Simulation summary

rutile GeO2 (P42/mnm) containing 1.5×10²¹ cm⁻³ substitutional Sb on Ge sites (4.17% site fraction), neutral dopants in a periodic supercell, undoped r2SCAN lattice parameters, without SOC; HSE06 on r2SCAN geometries (remark: not checked against measurements); Fermi level above the conduction band edge (undoped host with as many electrons in jellium): 1.353 eV
cubic SrTiO3 (Pm-3m) with H on 2.08% of the O sites (1.0×10²¹ cm⁻³), periodic array of neutral dopants, at the undoped r2SCAN lattice, no spin-orbit coupling; TASK on r2SCAN geometries (remark: not checked against measurements); Fermi level above the conduction band edge (undoped host with as many electrons in rigid bands): 0.137 eV; density of states at the Fermi level (undoped host with as many electrons in rigid bands): 1.5e+22 per eV per cm³
InGaZnO4 (R3m) with F on 1% of the O sites (4.9×10²⁰ cm⁻³), crystal with Ga and Zn in separate layers, periodic array of neutral dopants, site beside 1 Ga and 3 Zn, at the undoped r2SCAN lattice, site symmetry 3m, no spin-orbit coupling; TASK on r2SCAN geometries (remark: not checked against measurements; another form is close in energy, and other methods may prefer it); Fermi level above the conduction band edge (undoped host with as many electrons in jellium): 0.718 eV
MgZnO2 (Pmc2₁) with 3.12% Al on the Zn site, 6.6×10²⁰ Al atoms/cm³, non-SOC calculation, ordered alloy host at its undoped r2SCAN lattice constants, periodic neutral impurity array; r2SCAN meta-GGA (remark: not checked against measurements); Fermi level above the conduction band edge: 0.750 eV
Te-substituted InGaZnO4 (R3m, 11.1% of the In sublattice, 1.4×10²¹ cm⁻³), crystalline, separate Ga and Zn layers, periodic dopants (q = 0, site sym. m), undoped r2SCAN cell, w/o SOC; r2SCAN meta-GGA (remark: not checked against measurements; another form is close in energy, and other methods may prefer it); Fermi level above the conduction band edge (undoped host with as many electrons in jellium): 1.344 eV
MgZnO2 (Pmc21) with 6.25% of the O sites occupied by Cl (2.6×10²¹ cm⁻³), ordered alloy, periodic array of neutral dopants, site beside 2 Mg and 2 Zn, at the undoped r2SCAN lattice, site symmetry m, no spin-orbit coupling; LAK on r2SCAN geometries (remark: not checked against measurements; another form is close in energy, and other methods may prefer it); Fermi level above the conduction band edge: 1.522 eV
La-substituted InGaZnO4 (R3m, 11.1% of the Zn sublattice, 1.4×10²¹ cm⁻³), layered Ga/Zn ordering, periodically repeated neutral impurities, r2SCAN lattice of the pure host crystal, spin-orbit coupling not included; r2SCAN meta-GGA (remark: not checked against measurements); Fermi level above the conduction band edge (undoped host with as many electrons in rigid bands): 1.338 eV; density of states at the Fermi level (undoped host with as many electrons in rigid bands): 2.1e+21 per eV per cm³
AlAs (F-43m) with Se on 1.56% of the As sites (3.4×10²⁰ cm⁻³), periodic array of neutral dopants, at the undoped r2SCAN lattice, no spin-orbit coupling; TASK on r2SCAN geometries (remark: not checked against measurements); Fermi level above the conduction band edge: 0.225 eV